DFT results

Calculations on co-substituted layered hexagonal Al0.75Sc0.25N (no buckling allowed) with Si at a cation fraction of 2.08% and C at an anion fraction of 2.08% (0 GPa, Al35Sc12SiCN47 quasirandom supercell, single configuration) with r2SCAN (remark: not checked against measurements) yield a total energy difference with respect to the wurtzite phase of 136.7 meV per formula unit. Calculations on NaCl-type ZnO with Ce on 2.08% of cation sites, compensated by 2.08% cation-site vacancies (0 GPa, Zn46CeO48 quasirandom supercell, single configuration) with HSE06 on r²SCAN+rVV10 geometries (remark: the same calculation in r2SCAN+rVV10 missed its lab check) yield a total energy difference with respect to the wurtzite phase of 231.0 meV per formula unit. With PBEsol, we obtain for zinc blende ZnS with Mg on 4.17% of the cation sites (stress-free, one quasi-random Zn46Mg2S48 cell) (remark: not checked against measurements) a total energy difference with respect to the wurtzite phase of -4.7 meV per formula unit. Calculations on zinc blende Al0.67Sc0.33N with Mg on 4.17% of the cation sites and Ti on 4.17% of the cation sites (stress-free, one quasi-random Al28Sc16Ti2Mg2N48 cell) with HSE06 on r²SCAN+rVV10 geometries (remark: not checked against measurements) yield a total energy difference with respect to the wurtzite phase of 118.0 meV per formula unit.